Computed values

| Formula | System | Method | Remark | Result |
|---|---|---|---|---|
| Σ = 3 (33$\bar{2}$)_1/($\bar{1}$ $\bar{1}$ 14)_2 asymmetrical [1$\bar{1}$0] tilt boundary in b.c.c. tantalum | - | r2SCAN + Landauer transport | this method missed its lab check | specific resistance 0.526 fΩ m²; mean electron reflection probability (incident from the (33-2) grain) 47.0 %; mean electron reflection probability (incident from the (-1 -1 14) grain) 48.7 %; Landauer conductance per area 0.9093 ×10¹⁵ S/m² |
| W(110)/TaSi$_2$(0001) contact (bcc W, C40 TaSi$_2$) | listed bottom to top, common cell with 11:4 surface unit cells, peak strain 1.9%, successive crystals' close-packed directions rotated 11° | PBEsol with spin–orbit coupling + Landauer transport | the same calculation in r2SCAN missed its lab check on sharp joins of pure metals; an idealized interface | specific resistance 3.09 fΩ m²; mean electron reflection probability (incident from the lower W) 74.3 %; mean electron reflection probability (incident from the upper TaSi2) 43.8 %; Landauer conductance per area 0.1910 ×10¹⁵ S/m² |
| the (21-32) twin boundary in hcp Os | - | LAK + Landauer transport | the same calculation in r2SCAN missed its lab check | specific resistance 1.13 fΩ m²; mean electron reflection probability 58.8 %; Landauer conductance per area 0.5187 ×10¹⁵ S/m² |
| (201)[010] symmetric tilt GB in C11b-structure MoSi$_2$ | - | r2SCAN + Landauer transport | this method missed its lab check on pure metals' clean boundaries; sensitive to the cell, as the crystal has few channels; may not be converged | specific resistance 11.1 fΩ m²; mean electron reflection probability 56.7 %; Landauer conductance per area 0.05090 ×10¹⁵ S/m² |
| Σ13 (510)[001] symmetric tilt grain boundary in fluorite CoSi2 | - | r2SCAN + Landauer transport | this method missed its lab check on pure metals' clean boundaries | specific resistance 1.53 fΩ m²; mean electron reflection probability 54.9 %; Landauer conductance per area 0.3579 ×10¹⁵ S/m² |
| Σ33 (441)[1-10] symmetric tilt grain boundary in CsCl-type RuAl | - | PBEsol + Landauer transport | the same calculation in r2SCAN missed its lab check on pure metals' clean boundaries | specific resistance 0.776 fΩ m²; mean electron reflection probability 51.5 %; Landauer conductance per area 0.6644 ×10¹⁵ S/m² |
| Mo(110)/TaN(001)/Mo(110) stack (bcc Mo, 4 atomic planes of rocksalt TaN) | stack listed bottom to top, 7:5:7 surface unit cells, maximum strain 0.9%, twist between close-packed rows of successive crystals 9° then 9° | r2SCAN + Landauer transport | this method missed its lab check on sharp joins of pure metals; an idealized interface | specific resistance 4.89 fΩ m²; mean electron reflection probability 85.1 %; Landauer conductance per area 0.1739 ×10¹⁵ S/m² |
| W-W contact between bcc (110) faces with interfacial O at 7 at/nm² | bottom layer named first, in-plane close-packed directions parallel | r2SCAN + Landauer transport | this method missed its lab check on sharp joins of pure metals; an idealized interface | specific resistance 0.894 fΩ m²; mean electron reflection probability 41.7 %; Landauer conductance per area 0.4668 ×10¹⁵ S/m² |
| hcp Ru (20$\bar{2}$1)[1$\bar{2}$10] symmetric tilt boundary | - | LAK + Landauer transport | the same calculation in r2SCAN missed its lab check | specific resistance 0.468 fΩ m²; mean electron reflection probability 41.3 %; Landauer conductance per area 0.8825 ×10¹⁵ S/m² |
| CsCl-type IrAl(110) / about 10 Å of melt-quenched TaN / CsCl-type IrAl(110) junction | energetically most favorable of 3 small supercell samples, bottom-to-top layer order, in-plane alignment with close-packed rows parallel | r2SCAN + Landauer transport | this method missed its lab check on sharp joins of pure metals; a learned potential made the glass | specific resistance 16.8 fΩ m²; mean electron reflection probability 83.9 %; Landauer conductance per area 0.04986 ×10¹⁵ S/m² |
| Σ57 (445)[1-10] symmetric tilt grain boundary in fcc Rh | - | PBEsol + Landauer transport | the same calculation in r2SCAN missed its lab check | specific resistance 0.242 fΩ m²; mean electron reflection probability 34.9 %; Landauer conductance per area 1.440 ×10¹⁵ S/m² |
| bcc-Mo(110)/fcc-Cu(111) interface at an interfacial O coverage of 28.4 atoms nm⁻² | listed bottom to top, common cell with 11:14 surface unit cells, peak strain 1.7%, successive crystals' close-packed directions rotated 4° | PBEsol + Landauer transport | the same calculation in r2SCAN missed its lab check on sharp joins of pure metals; an idealized interface; its magnetic state is unsure | specific resistance 4.63 fΩ m²; mean electron reflection probability (incident from the lower Mo) 84.8 %; mean electron reflection probability (incident from the upper Cu) 83.7 %; Landauer conductance per area 0.1819 ×10¹⁵ S/m² |